Ir(111): cyclo[CH(O)CHCH2CH2CHCH]* → cyclo[CH(O)CHCH2CHCHCH]* + H* | r2SCAN+rVV10//rev-vdW-DF2 (remark: the same calculation in rev-vdW-DF2 missed its lab check) | Ea from the adsorbed reactant 0.20 eV
bare Cu(111), Cl atom (bonded to 3 Cu of the surface) of reacted Si2Cl6 (split into Cl5Si2 (on Cu) and Cl (on Cu)), coverage 1.14 per nm² | r2SCAN ΔSCF on r2SCAN+rVV10 geometries (remark: not checked against measurements; other products may be lower) | BE(Cl 2p3/2) + Φ(adsorbate-free surface) − BE(Cl 2p3/2, Cl bonded to Si in Si2Cl6 gas) -3.32 eV | initial-state term of ΔEB(Cl 2p3/2) relative to Cl attached to Si in Si2Cl6 gas, after adding the work function Φ of the adsorbate-free surface -0.31 eV | core-hole screening part of the Cl 2p3/2 CLS relative to Cl bonded to Si in an isolated Si2Cl6 molecule, with the pre-adsorption surface work function added to the binding energy -3.01 eV
gaseous InMeF(dmp), name: (3-dimethylaminopropyl)fluoro(methyl)indium | ωB97M-V//ωB97X-D3(BJ) (remark: not checked against measurements; the ion is at best metastable; a dipole-bound anion wouldn't show in this basis) | adiabatic electron affinity EA_ad (anion undergoes rearrangement) -0.14 eV
surface reaction PF3_ads → PF2_ads + F_ads on single-crystal Ru(0001) | harmonic transition-state theory on r2SCAN+rVV10//rev-vdW-DF2 (remark: the same calculation in rev-vdW-DF2 missed its lab check on barriers) | log10 of the forward rate constant in s⁻¹ at 200 °C 3.1 | log10 of the forward rate constant in s⁻¹ at 300 °C 4.8 | log10 of the forward rate constant in s⁻¹ at 400 °C 5.9 | log10 of the reverse rate constant in s⁻¹ at 300 °C, per site at unit coverages 3.4 | log10 of the reactive sticking coefficient at 300 °C 0.0
gas-phase dissociative electron attachment e⁻ + GeH3(SMe) → GeH3 + SMe⁻ | B2GP-PLYP-D3(BJ)//ωB97X-D3(BJ) (remark: not checked against measurements) | 0 K thermochemical threshold energy 1.42 eV
polar Pca2₁ ZrO2 with anion-site N at 6.25% and charge-compensating O vacancies at 3.12% of the O sites, at zero stress, Zr32O58N4 supercell without domain walls, tensor axes: 1 long axis, 3 along P (P = 0 in fluorite) | DFT-LDA (remark: not checked against measurements; the polar phase is strongly distorted; a more distorted form of the stress-free polar phase is lower) | stiffness tensor element c44 71 GPa | stiffness tensor element c55 70 GPa | stiffness tensor element c66 97 GPa
the reaction CH3C* → CH2C* + H* on Mo/N-terminated β-Mo2N(001) | optB88-vdW//rev-vdW-DF2 (remark: the same calculation in rev-vdW-DF2 missed its lab check) | Ea from the adsorbed reactant 0.37 eV
substrate-free Hf0.5Zr0.5O2 film with a thickness of 2 cation layers, cut parallel to the (010) plane of the polar Pca21 crystal, polarization along the c axis, alternating Hf/Zr layers, bare surfaces | r2SCAN+rVV10 (remark: this method missed its lab check; the film left that phase as it relaxed, and what it became depends on the search) | percentage change from bulk in the separation of cation layers 1 and 2 (labelled from the surface inwards, mean of upper and lower faces) -7.4 %
zinc-blende InP in F-43m, I_P center, defect charge +2, concentration 1e20 cm⁻³, carrier-phonon scattering not included | r2SCAN + T-matrix and Boltzmann transport (remark: this method missed its lab check on dopants that give free carriers; the defect's scattering is probably a little low) | average inverse phonon lifetime due to defects at 0.5 THz 0.12 ns⁻¹ | average inverse phonon lifetime due to defects at 1 THz 5.2 ns⁻¹ | average inverse phonon lifetime due to defects at 1.5 THz 110 ns⁻¹ | average inverse phonon lifetime due to defects at 2 THz 65 ns⁻¹ | average inverse phonon lifetime due to defects at 3 THz 80 ns⁻¹
gas-phase reaction [BCl2(OEt)]2 → 2 BCl2(OEt) | ωB97M(2)//PBE0-D3(BJ) (remark: not checked against measurements) | Δ_dissH(298 K) 44.8 kJ/mol
an extra K atom in amorphous ZrSiO4, charge +1, mean over cells | r²SCAN (remark: a learned potential made the glass) | K Bader charge, transition-state configuration of migration 0.81 e | saddle-point net spin moment for migration 0 μ_B | closest-atom distance from K in the transition-state configuration for migration 2.36 angstrom | E_strain(TS) of the amorphous host, migration 1.46 eV
bare molybdenum(110), 1-hexene adsorbed, 1.12 nm² supercell | rev-vdW-DF2//r2SCAN+rVV10 (remark: this method missed its lab check on desorption) | molecular adsorption energy (negative if bound) -2.02 eV
gaseous PH2(OEt), name: ethoxyphosphine | ωB97M-V without VV10//ωB97X-D3(BJ) | μ_tot 1.83 D
gaseous C3H6Cl6Si3 (SMILES Cl[Si]1(Cl)C[Si](Cl)(Cl)C[Si](Cl)(Cl)C1), from the crystal with space group P-1, 2 formula units per primitive cell | rev-vdW-DF2 | total dipole moment μ_tot 2.15 D | lowest harmonic frequency ω_min 49 cm^-1 | mean Si–Cl bond distance 2.060 angstrom | mean Si–C bond distance 1.868 angstrom
amorphous In-Zn mixed oxide with a molar In-to-Zn ratio of 1:3, Zn atom (neighbours O at 1.92, 1.95 and 1.99 Å; H at 1.61 Å; nearest metal Zn at 2.50 Å; 1.61 Å from the defect) at an O vacancy holding one H (charge +1; as H on metal; the missing O was bonded to 1 In and 3 Zn; nearest metals Zn at 1.7 Å, In at 2.1 Å, Zn at 2.2 Å, Zn at 2.5 Å and Zn at 3.1 Å) | LAK ΔSCF on r2SCAN geometries (remark: not checked against measurements; a learned potential made the glass; without the cell's charged background, about 0.2 eV higher per unit of positive charge) | Zn 2p core-level shift (CLS) from the mean Zn binding energy in the pristine film 0.16 eV
electron-induced loss of a singly charged chlorine cation from gas-phase ICl2 leaving neutral ICl and 2 free electrons | r2SCAN-D4//ωB97X-D3(BJ) (remark: not checked against measurements) | 0 K thermochemical threshold energy 14.30 eV